With r²SCAN, we obtain for orthorhombic PuGa<sub>4</sub> [Imma] an imaginary dielectric function ε<sub>2</sub> (interband only) at 0.5 eV of 105, an imaginary dielectric function ε<sub>2</sub> (interband only) at 0.75 eV of 77, an imaginary dielectric function ε<sub>2</sub> (interband only) at 1 eV of 63, an imaginary dielectric function ε<sub>2</sub> (interband only) at 1.25 eV of 56, an imaginary dielectric function ε<sub>2</sub> (interband only) at 1.5 eV of 49 and an imaginary dielectric function ε<sub>2</sub> (interband only) at 2 eV of 37.

Calculations on AuBe [P213] with r²SCAN yield an imaginary dielectric function ε<sub>2</sub> (interband only) at 3 eV of 12 and an imaginary dielectric function ε<sub>2</sub> (interband only) at 5 eV of 7.5.

With r²SCAN, we obtain for tetragonal YHfNi [P4/nmm] an imaginary dielectric function ε<sub>2</sub> (interband only) at 3 eV of 15 and an imaginary dielectric function ε<sub>2</sub> (interband only) at 5 eV of 7.1.

With r²SCAN, we obtain for Mn3Ni4Al [I4/mmm] an imaginary dielectric function ε<sub>2</sub> (interband only) at 3 eV of 11 and an imaginary dielectric function ε<sub>2</sub> (interband only) at 5 eV of 7.5.

With r²SCAN, we obtain for cubic Y<sub>2</sub>RuPd [Fm-3m] an imaginary dielectric function ε<sub>2</sub> (interband only) at 3 eV of 10 and an imaginary dielectric function ε<sub>2</sub> (interband only) at 5 eV of 8.4.

Calculations on hexagonal YAg<sub>2</sub>Ga [P6<sub>3</sub>/mmc] with r²SCAN yield an imaginary dielectric function ε<sub>2</sub> (interband only) at 3 eV of 12 and an imaginary dielectric function ε<sub>2</sub> (interband only) at 5 eV of 7.0.

With r²SCAN, we obtain for orthorhombic Ca<sub>2</sub>AuSi<sub>3</sub> [Fmmm] an imaginary dielectric function ε<sub>2</sub> (interband only) at 0.5 eV of 18, an imaginary dielectric function ε<sub>2</sub> (interband only) at 0.75 eV of 31, an imaginary dielectric function ε<sub>2</sub> (interband only) at 1 eV of 14, an imaginary dielectric function ε<sub>2</sub> (interband only) at 1.25 eV of 9.0, an imaginary dielectric function ε<sub>2</sub> (interband only) at 1.5 eV of 7.4 and an imaginary dielectric function ε<sub>2</sub> (interband only) at 2 eV of 11.

Calculations on cubic LaCuAgIn [F-43m] with r²SCAN yield an imaginary dielectric function ε<sub>2</sub> (interband only) at 3 eV of 8.5 and an imaginary dielectric function ε<sub>2</sub> (interband only) at 5 eV of 7.3.

With r²SCAN, we obtain for orthorhombic Pd<sub>6</sub>AgZn<sub>2</sub> [Fmmm] an imaginary dielectric function ε<sub>2</sub> (interband only) at 0.5 eV of 27, an imaginary dielectric function ε<sub>2</sub> (interband only) at 0.75 eV of 25, an imaginary dielectric function ε<sub>2</sub> (interband only) at 1 eV of 25, an imaginary dielectric function ε<sub>2</sub> (interband only) at 1.25 eV of 24, an imaginary dielectric function ε<sub>2</sub> (interband only) at 1.5 eV of 20 and an imaginary dielectric function ε<sub>2</sub> (interband only) at 2 eV of 16.

Calculations on orthorhombic TaCrCo [Imma] with r²SCAN yield an imaginary dielectric function ε<sub>2</sub> (interband only) at 0.5 eV of 77, an imaginary dielectric function ε<sub>2</sub> (interband only) at 0.75 eV of 62, an imaginary dielectric function ε<sub>2</sub> (interband only) at 1 eV of 50, an imaginary dielectric function ε<sub>2</sub> (interband only) at 1.25 eV of 40, an imaginary dielectric function ε<sub>2</sub> (interband only) at 1.5 eV of 34 and an imaginary dielectric function ε<sub>2</sub> (interband only) at 2 eV of 33.

With r²SCAN, we obtain for tetragonal HfCo<sub>2</sub>P<sub>2</sub> [I4/mmm] an imaginary dielectric function ε<sub>2</sub> (interband only) at 3 eV of 13 and an imaginary dielectric function ε<sub>2</sub> (interband only) at 5 eV of 9.4.

With r²SCAN, we obtain for tetragonal CaMgPdGe<sub>2</sub> [I-4m2] an imaginary dielectric function ε<sub>2</sub> (interband only) at 3 eV of 12 and an imaginary dielectric function ε<sub>2</sub> (interband only) at 5 eV of 8.2.

Calculations on tetragonal Sr<sub>2</sub>Pt<sub>4</sub>GaSi<sub>3</sub> [P-4m2] with r²SCAN yield an imaginary dielectric function ε<sub>2</sub> (interband only) at 0.5 eV of 86, an imaginary dielectric function ε<sub>2</sub> (interband only) at 0.75 eV of 46, an imaginary dielectric function ε<sub>2</sub> (interband only) at 1 eV of 42, an imaginary dielectric function ε<sub>2</sub> (interband only) at 1.25 eV of 27, an imaginary dielectric function ε<sub>2</sub> (interband only) at 1.5 eV of 21 and an imaginary dielectric function ε<sub>2</sub> (interband only) at 2 eV of 14.

With r²SCAN, we obtain for LaRh3Cu2 [P6/mmm] an imaginary dielectric function ε<sub>2</sub> (interband only) at 0.5 eV of 94, an imaginary dielectric function ε<sub>2</sub> (interband only) at 0.75 eV of 62, an imaginary dielectric function ε<sub>2</sub> (interband only) at 1 eV of 51, an imaginary dielectric function ε<sub>2</sub> (interband only) at 1.25 eV of 57, an imaginary dielectric function ε<sub>2</sub> (interband only) at 1.5 eV of 36 and an imaginary dielectric function ε<sub>2</sub> (interband only) at 2 eV of 25.

With r²SCAN, we obtain for TaTc [Pm-3m] an imaginary dielectric function ε<sub>2</sub> (interband only) at 0.5 eV of 10, an imaginary dielectric function ε<sub>2</sub> (interband only) at 0.75 eV of 4.3, an imaginary dielectric function ε<sub>2</sub> (interband only) at 1 eV of 7.8, an imaginary dielectric function ε<sub>2</sub> (interband only) at 1.25 eV of 9.8, an imaginary dielectric function ε<sub>2</sub> (interband only) at 1.5 eV of 14 and an imaginary dielectric function ε<sub>2</sub> (interband only) at 2 eV of 39.

With r²SCAN, we obtain for trigonal V<sub>4</sub>Pt<sub>2</sub>CN [P-3m1] an imaginary dielectric function ε<sub>2</sub> (interband only) at 0.5 eV of 82, an imaginary dielectric function ε<sub>2</sub> (interband only) at 0.75 eV of 51, an imaginary dielectric function ε<sub>2</sub> (interband only) at 1 eV of 45, an imaginary dielectric function ε<sub>2</sub> (interband only) at 1.25 eV of 37, an imaginary dielectric function ε<sub>2</sub> (interband only) at 1.5 eV of 35 and an imaginary dielectric function ε<sub>2</sub> (interband only) at 2 eV of 38.

Calculations on orthorhombic Y<sub>3</sub>Zn<sub>8</sub> [Immm] with r²SCAN yield an imaginary dielectric function ε<sub>2</sub> (interband only) at 3 eV of 8.1 and an imaginary dielectric function ε<sub>2</sub> (interband only) at 5 eV of 8.4.

Calculations on hexagonal Y<sub>3</sub>InN [P6<sub>3</sub>/mmc] with r²SCAN yield an imaginary dielectric function ε<sub>2</sub> (interband only) at 0.5 eV of 23, an imaginary dielectric function ε<sub>2</sub> (interband only) at 0.75 eV of 16, an imaginary dielectric function ε<sub>2</sub> (interband only) at 1 eV of 23, an imaginary dielectric function ε<sub>2</sub> (interband only) at 1.25 eV of 31, an imaginary dielectric function ε<sub>2</sub> (interband only) at 1.5 eV of 20 and an imaginary dielectric function ε<sub>2</sub> (interband only) at 2 eV of 15.

Calculations on orthorhombic Sr<sub>2</sub>Mo<sub>2</sub>N<sub>5</sub> [Pmm2] with r²SCAN yield an imaginary dielectric function ε<sub>2</sub> (interband only) at 0.5 eV of 3.3, an imaginary dielectric function ε<sub>2</sub> (interband only) at 0.75 eV of 1.8, an imaginary dielectric function ε<sub>2</sub> (interband only) at 1 eV of 2.5, an imaginary dielectric function ε<sub>2</sub> (interband only) at 1.25 eV of 4.7, an imaginary dielectric function ε<sub>2</sub> (interband only) at 1.5 eV of 2.3 and an imaginary dielectric function ε<sub>2</sub> (interband only) at 2 eV of 3.0.

Calculations on rhombohedral Y<sub>3</sub>MgCu<sub>4</sub> [R-3m] with r²SCAN yield an imaginary dielectric function ε<sub>2</sub> (interband only) at 3 eV of 7.3 and an imaginary dielectric function ε<sub>2</sub> (interband only) at 5 eV of 7.1.

With r²SCAN, we obtain for tetragonal Ca<sub>2</sub>CuZn<sub>3</sub>Al<sub>4</sub> [P-4m2] an imaginary dielectric function ε<sub>2</sub> (interband only) at 3 eV of 15 and an imaginary dielectric function ε<sub>2</sub> (interband only) at 5 eV of 5.0.

Calculations on cubic Mg<sub>2</sub>FeO<sub>4</sub> [Fd-3m] with r²SCAN+U yield an imaginary dielectric function ε<sub>2</sub> (interband only) at 0.5 eV of 13, an imaginary dielectric function ε<sub>2</sub> (interband only) at 0.75 eV of 10, an imaginary dielectric function ε<sub>2</sub> (interband only) at 1 eV of 8.2, an imaginary dielectric function ε<sub>2</sub> (interband only) at 1.25 eV of 4.7, an imaginary dielectric function ε<sub>2</sub> (interband only) at 1.5 eV of 1.8 and an imaginary dielectric function ε<sub>2</sub> (interband only) at 2 eV of 0.14.

Calculations on CoGaGe [Pnma] with r²SCAN yield an imaginary dielectric function ε<sub>2</sub> (interband only) at 3 eV of 13 and an imaginary dielectric function ε<sub>2</sub> (interband only) at 5 eV of 16.

With r²SCAN, we obtain for Hf4AlSn [I422] an imaginary dielectric function ε<sub>2</sub> (interband only) at 0.5 eV of 44, an imaginary dielectric function ε<sub>2</sub> (interband only) at 0.75 eV of 27, an imaginary dielectric function ε<sub>2</sub> (interband only) at 1 eV of 26, an imaginary dielectric function ε<sub>2</sub> (interband only) at 1.25 eV of 22, an imaginary dielectric function ε<sub>2</sub> (interband only) at 1.5 eV of 17 and an imaginary dielectric function ε<sub>2</sub> (interband only) at 2 eV of 15.

Calculations on tetragonal Ti<sub>10</sub>PtSb<sub>5</sub> [I422] with r²SCAN yield an imaginary dielectric function ε<sub>2</sub> (interband only) at 0.5 eV of 80, an imaginary dielectric function ε<sub>2</sub> (interband only) at 0.75 eV of 54, an imaginary dielectric function ε<sub>2</sub> (interband only) at 1 eV of 40, an imaginary dielectric function ε<sub>2</sub> (interband only) at 1.25 eV of 33, an imaginary dielectric function ε<sub>2</sub> (interband only) at 1.5 eV of 23 and an imaginary dielectric function ε<sub>2</sub> (interband only) at 2 eV of 13.

With r²SCAN, we obtain for monoclinic Mg<sub>4</sub>Cu<sub>2</sub>In<sub>5</sub> [P2/m] an imaginary dielectric function ε<sub>2</sub> (interband only) at 0.5 eV of 158, an imaginary dielectric function ε<sub>2</sub> (interband only) at 0.75 eV of 94, an imaginary dielectric function ε<sub>2</sub> (interband only) at 1 eV of 74, an imaginary dielectric function ε<sub>2</sub> (interband only) at 1.25 eV of 51, an imaginary dielectric function ε<sub>2</sub> (interband only) at 1.5 eV of 31 and an imaginary dielectric function ε<sub>2</sub> (interband only) at 2 eV of 16.

With r²SCAN, we obtain for tetragonal Rh<sub>9</sub>IrZn<sub>2</sub> [P4/mmm] an imaginary dielectric function ε<sub>2</sub> (interband only) at 3 eV of 16 and an imaginary dielectric function ε<sub>2</sub> (interband only) at 5 eV of 5.4.

With r²SCAN, we obtain for orthorhombic Sc<sub>2</sub>Pd<sub>5</sub>Zn [Pbam] an imaginary dielectric function ε<sub>2</sub> (interband only) at 0.5 eV of 29, an imaginary dielectric function ε<sub>2</sub> (interband only) at 0.75 eV of 22, an imaginary dielectric function ε<sub>2</sub> (interband only) at 1 eV of 29, an imaginary dielectric function ε<sub>2</sub> (interband only) at 1.25 eV of 33, an imaginary dielectric function ε<sub>2</sub> (interband only) at 1.5 eV of 33 and an imaginary dielectric function ε<sub>2</sub> (interband only) at 2 eV of 32.

Calculations on monoclinic TlNiS [P2<sub>1</sub>/c] with r²SCAN+rVV10 yield an imaginary dielectric function ε<sub>2</sub> (interband only) at 3 eV of 10 and an imaginary dielectric function ε<sub>2</sub> (interband only) at 5 eV of 6.7.

Calculations on hexagonal Y<sub>2</sub>Pt<sub>3</sub>Cu [P6<sub>3</sub>/mmc] with r²SCAN yield an imaginary dielectric function ε<sub>2</sub> (interband only) at 3 eV of 13 and an imaginary dielectric function ε<sub>2</sub> (interband only) at 5 eV of 6.8.

With r²SCAN, we obtain for monoclinic IrGa [C2/m] an imaginary dielectric function ε<sub>2</sub> (interband only) at 3 eV of 12 and an imaginary dielectric function ε<sub>2</sub> (interband only) at 5 eV of 9.3.

Calculations on tetragonal CaRhSn<sub>5</sub> [P4/mmm] with r²SCAN yield an imaginary dielectric function ε<sub>2</sub> (interband only) at 3 eV of 14 and an imaginary dielectric function ε<sub>2</sub> (interband only) at 5 eV of 5.3.